Formula	Space group	Theory	Result	lab value
ZrPo2	P-3m1	r2SCAN+D4	ρ 8.35 g/cm3; energy above the convex hull of competing phases -84 meV/atom; density of states at the Fermi level 0.30 per eV per atom	-
cerium thorium oxide CeThO4	Fd-3m	r2SCAN	ρ 8.60 g/cm3; energy above the convex hull of competing phases 9 meV/atom; atomisation energy per atom 7.49 eV/atom	-
Zn4CuBa4Cs2Ge4Si25	I-4	r2SCAN	ρ 4.09 g/cm3; energy above the convex hull of competing phases 29 meV/atom; atomisation energy per atom 3.98 eV/atom; density of states at the Fermi level 0.28 per eV per atom	-
Sc4Y3LiSi3Te	P4/nmm	r2SCAN	ρ 4.00 g/cm3; energy above the convex hull of competing phases 44 meV/atom; atomisation energy per atom 4.65 eV/atom; density of states at the Fermi level 0.53 per eV per atom	-
Pd6Zn2B	I4/m	r2SCAN	ρ 10.28 g/cm3; energy above the convex hull of competing phases -5 meV/atom; atomisation energy per atom 4.17 eV/atom; density of states at the Fermi level 0.28 per eV per atom	-
Cs2Li5Sb2	P-3m1	r2SCAN+rVV10	ρ 3.16 g/cm3; energy above the convex hull of competing phases 52 meV/atom; atomisation energy per atom 2.28 eV/atom; density of states at the Fermi level 0.16 per eV per atom	-
indium selenide In2Se3	Cm	r2SCAN+rVV10	ρ 5.74 g/cm3; energy above the convex hull of competing phases 28 meV/atom; atomisation energy per atom 3.33 eV/atom	In2Se3 (orthorhombic): density = 5.67 g/cm³; In2Se3 (phase not stated): cohesive energy = 3.05 eV per atom (heats of formation)
barium copper arsenide BaCuAs	P63/mmc	r2SCAN+rVV10	ρ 6.18 g/cm3; energy above the convex hull of competing phases -43 meV/atom; atomisation energy per atom 4.05 eV/atom; density of states at the Fermi level 0.07 per eV per atom	-
Pd3As2P4	Pbca	r2SCAN	ρ 6.25 g/cm3; energy above the convex hull of competing phases 83 meV/atom; atomisation energy per atom 3.87 eV/atom; density of states at the Fermi level 0.21 per eV per atom	-
titanium oxide TiO2	Fmm2	r2SCAN	ρ 3.72 g/cm3; energy above the convex hull of competing phases 22 meV/atom; atomisation energy per atom 6.76 eV/atom	TiO2 (phase not stated): density = 4.25 g/cm³ (theoretical density), cohesive energy = 435 kcal/mol
Nb2Au2Hg7Pb5S4	P3m1	r2SCAN	ρ 10.47 g/cm3; energy above the convex hull of competing phases 87 meV/atom; atomisation energy per atom 2.80 eV/atom; density of states at the Fermi level 0.46 per eV per atom	-
SbSiTe3	R-3	r2SCAN+rVV10	ρ 5.46 g/cm3; energy above the convex hull of competing phases -25 meV/atom; atomisation energy per atom 3.16 eV/atom	-
lanthanum tantalum oxide LaTa3O9	P21/m	r2SCAN	ρ 8.01 g/cm3; energy above the convex hull of competing phases -8 meV/atom; atomisation energy per atom 7.42 eV/atom	-
ThCo3	R-3m	r2SCAN	ρ 9.98 g/cm3; atomisation energy per atom 5.10 eV/atom; density of states at the Fermi level 0.632 per eV per atom	-
actinium oxide Ac2O3	P21/m	r2SCAN+rVV10	ρ 9.44 g/cm3; energy above the convex hull of competing phases 98 meV/atom; atomisation energy per atom 6.78 eV/atom	Ac2O3 (P-3m1): density = 9.19 g/cm³ (printed as specific gravity)
tantalum oxide TaO2	I41/a	r2SCAN	ρ 10.07 g/cm3; energy above the convex hull of competing phases 43 meV/atom; atomisation energy per atom 7.36 eV/atom	TaO2 (phase not stated): density = 10 g/cm³ (tetragonal)
Mg3Mn4ScTi4O16	P2/m	r2SCAN	ρ 4.17 g/cm3; atomisation energy per atom 6.00 eV/atom	-
lanthanum samarium iridium oxide La16SmIr15O48	P-1	r2SCANh	ρ 9.75 g/cm3; energy above the convex hull of competing phases 51 meV/atom	-
La6Nd2O10NF	P2/m	r2SCAN	ρ 6.65 g/cm3; energy above the convex hull of competing phases 37 meV/atom	-
Sc5Pd4Pt5ZnSn4	I-4	r2SCAN	ρ 10.62 g/cm3; energy above the convex hull of competing phases 27 meV/atom; atomisation energy per atom 5.14 eV/atom; density of states at the Fermi level 0.47 per eV per atom	-
calcium palladium arsenide CaPdAs	I41md	r2SCAN+rVV10	ρ 5.81 g/cm3; energy above the convex hull of competing phases -27 meV/atom; atomisation energy per atom 4.29 eV/atom; density of states at the Fermi level 0.31 per eV per atom	-
KYSiS4	P21	r2SCAN	ρ 2.72 g/cm3; energy above the convex hull of competing phases -38 meV/atom; atomisation energy per atom 4.71 eV/atom	-
Sn3SiSe4	Pmc21	r2SCAN+rVV10	ρ 5.61 g/cm3; energy above the convex hull of competing phases 103 meV/atom; atomisation energy per atom 3.58 eV/atom	-
V-W compound VW4	I4/m	r2SCAN	ρ 17.02 g/cm3; energy above the convex hull of competing phases 4 meV/atom; atomisation energy per atom 7.38 eV/atom; density of states at the Fermi level 0.38 per eV per atom	-